DFT results

| compound | system | theory | remark | result |
|---|---|---|---|---|
| dehydrated amorphous SiO2 surface exposing strained silicon atoms and bearing 1.4 free OH groups per square nanometer | C atom (in C3H5O2; bonded to 2 H and 2 C) of reacted EtCOOH (split into C3H5O2 (on Si) and H (on O)), areal coverage of 0.69 per square nanometer | r²SCAN ΔSCF on r²SCAN+rVV10 geometries | not checked against measurements; one small patch, and a learned potential made the glass; the surface is metastable, as it has a lower form; other products may be lower | core-level C 1s binding-energy shift (relative to C bonded to 2 H and 2 C in gaseous EtCOOH) 0.03 eV; initial-state part of the C 1s shift (relative to C bonded to 2 H and 2 C in gaseous EtCOOH) 0.65 eV; final-state (screening) part of the C 1s shift (relative to C bonded to 2 H and 2 C in gaseous EtCOOH) -0.62 eV |
| hydroxylated monoclinic HfO2(-111), with 2.3 terminal OH and 2.3 bridging OH per nm² | C atom (in C3H9HfNO; bonded to 3 H and C) of the adsorbed product of the step (O)2Hf(NEtMe)2* + H2O → (O)2Hf(NEtMe)(OH)* + HNEtMe (earlier: Hf(NEtMe)4 binds at O-H and loses NEtMe as HNEtMe, then the grafted group loses NEtMe as HNEtMe to another O-H), coverage 0.76 per nm² | r²SCAN ΔSCF on r²SCAN+rVV10 geometries | not checked against measurements; the product may have lower forms | C 1s binding energy shift relative to C bonded to 3 H and one C in gas-phase Hf(NEtMe)4 0.05 eV; initial-state part of the C 1s shift (relative to C bonded to 3 H and C in gaseous Hf(NEtMe)4) 0.92 eV; final-state (screening) part of the C 1s shift (relative to C bonded to 3 H and C in gaseous Hf(NEtMe)4) -0.87 eV |
| unpassivated silicon (100) in the p(2×2) tilted-dimer structure | C atom (bonded to O and Co; one of 2 alike) of intact adsorbed Co(CO)3(NO), areal coverage of 0.85 per square nanometer | HSE06 ΔSCF on r²SCAN+rVV10 geometries | not checked against measurements; less sure, as electrons probably drifted into a level that the hole pulls down | C 1s core-level shift with respect to the C atom bound to O and Co in gaseous Co(CO)3(NO) -2.13 eV |
| clean (0001) face of Al2O3 in the alpha phase | C atom (bonded to H and 2 C; C-C 1.39 to 1.40 Å) of intact adsorbed ZrCp(NMe2)3, areal coverage of 0.73 per square nanometer | r²SCAN ΔSCF on r²SCAN+rVV10 geometries | not checked against measurements; partly dissociated, with a bond stretched by over 18%; at best metastable, as a reacted form is lower | core-level C 1s binding-energy shift (relative to C bonded to H, 2 C and Zr in gaseous ZrCp(NMe2)3) -0.64 eV; initial-state part of the C 1s shift (relative to C bonded to H, 2 C and Zr in gaseous ZrCp(NMe2)3) 0.07 eV; final-state (screening) part of the C 1s shift (relative to C bonded to H, 2 C and Zr in gaseous ZrCp(NMe2)3) -0.71 eV |